Calculated properties

V₂OF₅ (P1) / r2SCAN+U / calculated direct band gap: 1.08 eV
Ni4Cu3Sn (Pmma) / DFT-r2SCAN / hyperbolic bandwidth: 0.00 eV / mean imaginary dielectric constant ε₂ due to interband transitions at wavelengths of 800 to 2500 nm: 42
Cs₃CmF₆ (P2₁/c) / DFT-r2SCAN / 2p-projected electron count per F site in the occupied bands: 5.7 / fluorine 2p band centre (filled states only, valence band top at zero): -3.21 eV
GeMoTe₆ (C2/m) / r2SCAN+rVV10 / density of states at the Fermi level: 0.40 per eV per atom
Ni₂CaO₄ (I4₁/amd) / r2SCAN+U / saturation magnetization: 0.29 T
Rh₇Yb₄Sb₆ (Im-3m) / DFT-r2SCAN / calculated bandgap: 0.0 eV
PtTe₂S₆ (C2/m) / DFT-HSE06 / calculated bandgap: 1.2 eV
Mn₉Nb₂Ta (R-3m) / DFT-r2SCAN / avg. Bader charge (Ta): 0.81 e / avg. Bader charge (Nb): 0.73 e / avg. Bader charge (Mn): -0.25 e
Y2SiAt2 (R-3m) / r2SCAN+rVV10 shifted to the HSE06 gap / calculated absorption threshold measured from the band-gap energy: 0.49 eV / threshold energy for direct absorption of 10 per micrometer: 0.99 eV / ideal solar conversion efficiency of a 0.5 micron thick PV cell without phonon-assisted absorption: 9.4 %
CuPdLa (C2/m) / DFT-r2SCAN / avg. Bader charge (La): 1.49 e / avg. Bader charge (Pd): -1.03 e / avg. Bader charge (Cu): -0.46 e
BiLa₆Se₅ (C2/m) / r2SCAN+rVV10 / 11 component of the elastic stiffness tensor in Voigt notation: 116 GPa / 12 component of the elastic stiffness tensor in Voigt notation: 38.3 GPa / 13 component of the elastic stiffness tensor in Voigt notation: 56.6 GPa / 22 component of the elastic stiffness tensor in Voigt notation: 117 GPa / 23 component of the elastic stiffness tensor in Voigt notation: 57.3 GPa / 33 component of the elastic stiffness tensor in Voigt notation: 97.7 GPa
AlHfAu₂ (P6₃/mmc) / DFT-r2SCAN / Au–Al nearest-neighbor distance: 2.66 Å / Au–Hf nearest-neighbor distance: 2.90 Å